{"formula": "CoPtNi2", "sg": "No. 166", "xc": "PET-OMat-S (machine-learned potential)", "enthalpy of formation [eV/atom]": 0.01}
{"formula": "Ta2O5", "sg": "No. 65", "case": "relaxed from Cmmm", "experimental value": "Ta2O5 (phase not stated): formation enthalpy -486 kcal/mol (298 K)", "xc": "DFT-LDA", "enthalpy of formation [eV/atom]": -3.19}
{"formula": "Sr2RuSnO6", "sg": "Fm-3m", "xc": "GGA-PBEsol", "remark": "doubtful: it includes the strain energy of another functional's geometry", "enthalpy of formation [eV/atom]": -2.01}
{"formula": "CuGeO2", "sg": "P4/nmm", "xc": "LAK", "remark": "doubtful: it includes the strain energy of another functional's geometry", "enthalpy of formation [eV/atom]": -0.91}
{"formula": "CaGeS2", "sg": "No. 166", "xc": "SevenNet-0 (machine-learned potential)", "enthalpy of formation [eV/atom]": -1.07}
{"formula": "Si2N2O", "sg": "No. 44", "experimental value": "Si2N2O (sinoite, Cmc21): formation enthalpy -887.5 kJ/mol (298.15 K)", "xc": "r²SCAN", "enthalpy of formation [eV/atom]": -1.84}
{"formula": "CuMgSe2", "sg": "No. 187", "xc": "SevenNet-0 (machine-learned potential)", "remark": "doubtful: it includes the strain energy of another functional's geometry", "enthalpy of formation [eV/atom]": -0.51}
{"formula": "SnHfSi2O8", "sg": "No. 47", "xc": "GGA-PBEsol", "enthalpy of formation [eV/atom]": -2.59}
{"formula": "Tb3MnNi3", "sg": "No. 11", "xc": "GGA-PBE", "enthalpy of formation [eV/atom]": -0.33}
{"formula": "ordered InP0.5As0.25Sb0.25", "sg": "No. 115", "xc": "GGA-PBEsol", "enthalpy of formation [eV/atom]": -0.14}
{"formula": "SrZrN2", "sg": "No. 166", "xc": "MACE-MPA-0 (machine-learned potential)", "enthalpy of formation [eV/atom]": -1.34}
{"formula": "RuCoPtNi", "sg": "No. 99", "xc": "GGA-PBEsol", "enthalpy of formation [eV/atom]": 0.03}
{"formula": "cubic perovskite YAlO3", "experimental value": "YAlO3 (perovskite, Pnma): formation enthalpy -1813.4 kJ/mol (298 K)", "xc": "PW91", "remark": "doubtful: it includes the strain energy of another functional's geometry", "enthalpy of formation [eV/atom]": -3.24}
{"formula": "ordered Mg0.2Zn0.8O", "sg": "No. 160", "xc": "r²SCAN+D3(BJ)", "remark": "doubtful: it includes the strain energy of another functional's geometry", "enthalpy of formation [eV/atom]": -1.88}
{"formula": "CdCu5O6", "sg": "No. 8", "xc": "SCAN", "remark": "doubtful: it includes the strain energy of another functional's geometry", "enthalpy of formation [eV/atom]": -0.62}
{"formula": "SrFeInF7", "sg": "No. 15", "xc": "PBE+U", "enthalpy of formation [eV/atom]": -3.14}